First-principles data

Calculations on ZnO (zinc oxide) with optB88-vdW yield a calculated minimum vertical band gap of 1.002 eV. Measurements on ZnO (P63mc) find a band gap of 3.2 eV (wurtzite).

Calculations on Cs3K2Cl5 (space group P4/mmm, No. 123) with BLYP yield a calculated minimum vertical band gap of 5.065 eV.